Computed values

VRhPd2 [Pmmn] was studied in DFT (r2SCAN), where its electrons per atom (filled shells, V 3d) equals 3.7, its band centre from the Fermi level (filled shells, V 3d) equals -2.16 eV, its electrons per atom (filled shells, Rh 4d) equals 8.3, its band centre from the Fermi level (filled shells, Rh 4d) equals -2.74 eV, its electrons per atom (filled shells, Pd 4d) equals 9.2 and its band centre from the Fermi level (filled shells, Pd 4d) equals -3.44 eV. the Ce-Fe-Al compound CeFe2Al10 [Cmcm] was studied in DFT (r2SCAN), where its electrons per atom (filled shells, Ce 5d) equals 2.7, its band centre from the Fermi level (filled shells, Ce 5d) equals -2.90 eV, its electrons per atom (filled shells, Ce 4f) equals 1.1, its band centre from the Fermi level (filled shells, Ce 4f) equals -0.62 eV, its electrons per atom (filled shells, Fe 3d) equals 7.1 and its band centre from the Fermi level (filled shells, Fe 3d) equals -1.85 eV.